MnFeNi2P2 (Pmn21) / GGA-PBE / cell volume per atom 11.1 Å3/atom